{"compound": "Y3Rh2Si2", "space_group": "Pbcm", "method": "r2SCAN", "remark": "metallic, and in good metals electrons carry most of the heat", "bulk-to-shear modulus ratio": 2.20, "speed of sound (longitudinal) [km/s]": 5.14, "shear sound velocity [km/s]": 2.73, "Debye-averaged speed of sound [km/s]": 3.05, "Debye temperature θD [K]": 333, "minimum lattice thermal conductivity κ_min [W/m-K]": 0.79}
{"compound": "trigonal AlGaTeS", "space_group": "P3m1", "method": "r2SCAN+rVV10", "bulk-to-shear modulus ratio": 1.70, "speed of sound (longitudinal) [km/s]": 3.56, "shear sound velocity [km/s]": 2.04, "Debye-averaged speed of sound [km/s]": 2.27, "Debye temperature θD [K]": 228, "minimum lattice thermal conductivity κ_min [W/m-K]": 0.48}
{"compound": "HfTi4Zn", "space_group": "P4/mmm", "method": "r2SCAN", "remark": "metallic, and in good metals electrons carry most of the heat", "bulk-to-shear modulus ratio": 2.44, "speed of sound (longitudinal) [km/s]": 5.07, "shear sound velocity [km/s]": 2.61, "Debye-averaged speed of sound [km/s]": 2.92, "Debye temperature θD [K]": 335, "minimum lattice thermal conductivity κ_min [W/m-K]": 0.85}
{"compound": "triclinic CaAgS2O8", "space_group": "P-1", "method": "r2SCAN", "bulk-to-shear modulus ratio": 2.09, "speed of sound (longitudinal) [km/s]": 3.87, "shear sound velocity [km/s]": 2.09, "Debye-averaged speed of sound [km/s]": 2.33, "Debye temperature θD [K]": 294, "minimum lattice thermal conductivity κ_min [W/m-K]": 0.80}
{"compound": "ZrRhAl", "space_group": "Pnma", "method": "r2SCAN", "remark": "metallic, and in good metals electrons carry most of the heat", "bulk-to-shear modulus ratio": 3.60, "speed of sound (longitudinal) [km/s]": 5.44, "shear sound velocity [km/s]": 2.45, "Debye-averaged speed of sound [km/s]": 2.76, "Debye temperature θD [K]": 318, "minimum lattice thermal conductivity κ_min [W/m-K]": 0.86}
{"compound": "tetragonal VCoMg6O8", "space_group": "P4/mmm", "method": "r2SCAN+U", "bulk-to-shear modulus ratio": 1.40, "speed of sound (longitudinal) [km/s]": 8.95, "shear sound velocity [km/s]": 5.42, "Debye-averaged speed of sound [km/s]": 5.99, "Debye temperature θD [K]": 842, "minimum lattice thermal conductivity κ_min [W/m-K]": 2.5}
{"compound": "rhombohedral CoMn3Mo2", "space_group": "R-3m", "method": "r2SCAN", "remark": "metallic, and in good metals electrons carry most of the heat", "bulk-to-shear modulus ratio": 1.40, "speed of sound (longitudinal) [km/s]": 6.07, "shear sound velocity [km/s]": 3.68, "Debye-averaged speed of sound [km/s]": 4.06, "Debye temperature θD [K]": 516, "minimum lattice thermal conductivity κ_min [W/m-K]": 1.4}
{"compound": "Ni3Rh2", "space_group": "Immm", "method": "r2SCAN", "remark": "metallic, and in good metals electrons carry most of the heat", "bulk-to-shear modulus ratio": 2.17, "speed of sound (longitudinal) [km/s]": 5.93, "shear sound velocity [km/s]": 3.17, "Debye-averaged speed of sound [km/s]": 3.54, "Debye temperature θD [K]": 460, "minimum lattice thermal conductivity κ_min [W/m-K]": 1.3}
{"compound": "tetragonal FeTaZr2", "space_group": "P4mm", "method": "r2SCAN", "remark": "metallic, and in good metals electrons carry most of the heat", "bulk-to-shear modulus ratio": 2.39, "speed of sound (longitudinal) [km/s]": 4.38, "shear sound velocity [km/s]": 2.27, "Debye-averaged speed of sound [km/s]": 2.54, "Debye temperature θD [K]": 286, "minimum lattice thermal conductivity κ_min [W/m-K]": 0.71}
{"compound": "tetragonal RhMgGe", "space_group": "I4/mmm", "method": "r2SCAN", "remark": "metallic, and in good metals electrons carry most of the heat", "bulk-to-shear modulus ratio": 1.98, "speed of sound (longitudinal) [km/s]": 5.16, "shear sound velocity [km/s]": 2.83, "Debye-averaged speed of sound [km/s]": 3.16, "Debye temperature θD [K]": 366, "minimum lattice thermal conductivity κ_min [W/m-K]": 0.91}
{"compound": "cubic PbSc3C", "space_group": "Pm-3m", "method": "r2SCAN", "remark": "metallic, and in good metals electrons carry most of the heat", "bulk-to-shear modulus ratio": 1.24, "speed of sound (longitudinal) [km/s]": 5.87, "shear sound velocity [km/s]": 3.66, "Debye-averaged speed of sound [km/s]": 4.03, "Debye temperature θD [K]": 451, "minimum lattice thermal conductivity κ_min [W/m-K]": 1.0}
{"compound": "S2Cl2", "space_group": "Fdd2", "method": "r2SCAN+rVV10", "bulk-to-shear modulus ratio": 1.83, "speed of sound (longitudinal) [km/s]": 2.84, "shear sound velocity [km/s]": 1.60, "Debye-averaged speed of sound [km/s]": 1.78, "Debye temperature θD [K]": 178, "minimum lattice thermal conductivity κ_min [W/m-K]": 0.38}
{"compound": "V2CoIrGe2", "space_group": "Pm", "method": "r2SCAN", "bulk-to-shear modulus ratio": 2.37, "speed of sound (longitudinal) [km/s]": 5.77, "shear sound velocity [km/s]": 3.00, "Debye-averaged speed of sound [km/s]": 3.36, "Debye temperature θD [K]": 406, "minimum lattice thermal conductivity κ_min [W/m-K]": 1.1}
{"compound": "MnTa2Te4", "space_group": "C2/m", "method": "r2SCAN", "remark": "metallic, and in good metals electrons carry most of the heat", "bulk-to-shear modulus ratio": 2.09, "speed of sound (longitudinal) [km/s]": 3.43, "shear sound velocity [km/s]": 1.85, "Debye-averaged speed of sound [km/s]": 2.07, "Debye temperature θD [K]": 211, "minimum lattice thermal conductivity κ_min [W/m-K]": 0.47}
{"compound": "monoclinic Cr2MnK2S6", "space_group": "C2/m", "method": "r2SCAN", "bulk-to-shear modulus ratio": 1.68, "speed of sound (longitudinal) [km/s]": 5.40, "shear sound velocity [km/s]": 3.11, "Debye-averaged speed of sound [km/s]": 3.46, "Debye temperature θD [K]": 370, "minimum lattice thermal conductivity κ_min [W/m-K]": 0.83}
{"compound": "orthorhombic Ir3Rh2La2B4", "space_group": "Fmmm", "method": "r2SCAN", "remark": "metallic, and in good metals electrons carry most of the heat", "bulk-to-shear modulus ratio": 1.96, "speed of sound (longitudinal) [km/s]": 5.49, "shear sound velocity [km/s]": 3.03, "Debye-averaged speed of sound [km/s]": 3.37, "Debye temperature θD [K]": 413, "minimum lattice thermal conductivity κ_min [W/m-K]": 1.1}
{"compound": "HfMnPt6", "space_group": "P4/mmm", "method": "r2SCAN", "remark": "metallic, and in good metals electrons carry most of the heat", "bulk-to-shear modulus ratio": 2.43, "speed of sound (longitudinal) [km/s]": 4.42, "shear sound velocity [km/s]": 2.28, "Debye-averaged speed of sound [km/s]": 2.55, "Debye temperature θD [K]": 304, "minimum lattice thermal conductivity κ_min [W/m-K]": 0.80}
{"compound": "Cs2KVF6", "space_group": "R-3m", "method": "r2SCAN+U", "bulk-to-shear modulus ratio": 2.08, "speed of sound (longitudinal) [km/s]": 3.95, "shear sound velocity [km/s]": 2.14, "Debye-averaged speed of sound [km/s]": 2.38, "Debye temperature θD [K]": 268, "minimum lattice thermal conductivity κ_min [W/m-K]": 0.65}
{"compound": "cubic Ga6RuLa2", "space_group": "Fm-3m", "method": "r2SCAN", "remark": "metallic, and in good metals electrons carry most of the heat", "bulk-to-shear modulus ratio": 2.51, "speed of sound (longitudinal) [km/s]": 4.41, "shear sound velocity [km/s]": 2.25, "Debye-averaged speed of sound [km/s]": 2.52, "Debye temperature θD [K]": 276, "minimum lattice thermal conductivity κ_min [W/m-K]": 0.67}
{"compound": "CaScInGa", "space_group": "P4mm", "method": "r2SCAN", "remark": "metallic, and in good metals electrons carry most of the heat", "bulk-to-shear modulus ratio": 1.85, "speed of sound (longitudinal) [km/s]": 4.41, "shear sound velocity [km/s]": 2.47, "Debye-averaged speed of sound [km/s]": 2.75, "Debye temperature θD [K]": 288, "minimum lattice thermal conductivity κ_min [W/m-K]": 0.64}
{"compound": "monoclinic C4H9NO4S", "space_group": "Pc", "method": "r2SCAN+rVV10", "bulk-to-shear modulus ratio": 1.84, "speed of sound (longitudinal) [km/s]": 4.28, "shear sound velocity [km/s]": 2.40, "Debye-averaged speed of sound [km/s]": 2.68, "Debye temperature θD [K]": 381, "minimum lattice thermal conductivity κ_min [W/m-K]": 1.2}
{"compound": "VLi6Cl8 Suzuki phase", "method": "r2SCAN+U", "bulk-to-shear modulus ratio": 1.51, "speed of sound (longitudinal) [km/s]": 5.00, "shear sound velocity [km/s]": 2.97, "Debye-averaged speed of sound [km/s]": 3.29, "Debye temperature θD [K]": 373, "minimum lattice thermal conductivity κ_min [W/m-K]": 0.89}
{"compound": "TiNi3Ge2", "space_group": "P63/mmc", "method": "r2SCAN", "remark": "metallic, and in good metals electrons carry most of the heat", "bulk-to-shear modulus ratio": 2.69, "speed of sound (longitudinal) [km/s]": 5.79, "shear sound velocity [km/s]": 2.89, "Debye-averaged speed of sound [km/s]": 3.24, "Debye temperature θD [K]": 415, "minimum lattice thermal conductivity κ_min [W/m-K]": 1.2}
{"compound": "rhombohedral Pt9Ca2Sr", "space_group": "R-3m", "method": "r2SCAN", "remark": "metallic, and in good metals electrons carry most of the heat", "bulk-to-shear modulus ratio": 2.43, "speed of sound (longitudinal) [km/s]": 4.18, "shear sound velocity [km/s]": 2.15, "Debye-averaged speed of sound [km/s]": 2.41, "Debye temperature θD [K]": 271, "minimum lattice thermal conductivity κ_min [W/m-K]": 0.67}
{"compound": "orthorhombic Sb2Se3", "space_group": "Pnma", "method": "r2SCAN+rVV10", "bulk-to-shear modulus ratio": 2.10, "speed of sound (longitudinal) [km/s]": 2.51, "shear sound velocity [km/s]": 1.35, "Debye-averaged speed of sound [km/s]": 1.51, "Debye temperature θD [K]": 145, "minimum lattice thermal conductivity κ_min [W/m-K]": 0.30, "experiment": "Debye temperature 240 K (orthorhombic)"}
{"compound": "orthorhombic Al7Cu5Hf", "space_group": "Imm2", "method": "r2SCAN", "remark": "metallic, and in good metals electrons carry most of the heat", "bulk-to-shear modulus ratio": 1.61, "speed of sound (longitudinal) [km/s]": 6.23, "shear sound velocity [km/s]": 3.63, "Debye-averaged speed of sound [km/s]": 4.03, "Debye temperature θD [K]": 497, "minimum lattice thermal conductivity κ_min [W/m-K]": 1.3}
{"compound": "triclinic FeCu2Ba2F12", "space_group": "P-1", "method": "r2SCAN+U", "bulk-to-shear modulus ratio": 2.26, "speed of sound (longitudinal) [km/s]": 4.52, "shear sound velocity [km/s]": 2.39, "Debye-averaged speed of sound [km/s]": 2.67, "Debye temperature θD [K]": 335, "minimum lattice thermal conductivity κ_min [W/m-K]": 0.92}
{"compound": "Al2SbO6", "space_group": "P42/mnm", "method": "r2SCAN", "remark": "metallic, and in good metals electrons carry most of the heat", "bulk-to-shear modulus ratio": 1.98, "speed of sound (longitudinal) [km/s]": 8.50, "shear sound velocity [km/s]": 4.67, "Debye-averaged speed of sound [km/s]": 5.21, "Debye temperature θD [K]": 723, "minimum lattice thermal conductivity κ_min [W/m-K]": 2.2}
{"compound": "triclinic V2Mn3Si3O12", "space_group": "P-1", "method": "r2SCAN+U", "bulk-to-shear modulus ratio": 2.57, "speed of sound (longitudinal) [km/s]": 7.53, "shear sound velocity [km/s]": 3.81, "Debye-averaged speed of sound [km/s]": 4.27, "Debye temperature θD [K]": 583, "minimum lattice thermal conductivity κ_min [W/m-K]": 1.8}
{"compound": "tetragonal HgCdSe4C4N4", "space_group": "I-4", "method": "r2SCAN", "bulk-to-shear modulus ratio": 2.30, "speed of sound (longitudinal) [km/s]": 1.84, "shear sound velocity [km/s]": 0.96, "Debye-averaged speed of sound [km/s]": 1.08, "Debye temperature θD [K]": 113, "minimum lattice thermal conductivity κ_min [W/m-K]": 0.26}
{"compound": "tetragonal ZnAg2GeTe4", "space_group": "I-4", "method": "r2SCAN+rVV10", "bulk-to-shear modulus ratio": 2.96, "speed of sound (longitudinal) [km/s]": 3.44, "shear sound velocity [km/s]": 1.66, "Debye-averaged speed of sound [km/s]": 1.87, "Debye temperature θD [K]": 179, "minimum lattice thermal conductivity κ_min [W/m-K]": 0.39}
{"compound": "monoclinic Lu2Si2O7", "space_group": "P21/c", "method": "r2SCAN", "bulk-to-shear modulus ratio": 2.07, "speed of sound (longitudinal) [km/s]": 6.32, "shear sound velocity [km/s]": 3.43, "Debye-averaged speed of sound [km/s]": 3.82, "Debye temperature θD [K]": 492, "minimum lattice thermal conductivity κ_min [W/m-K]": 1.4}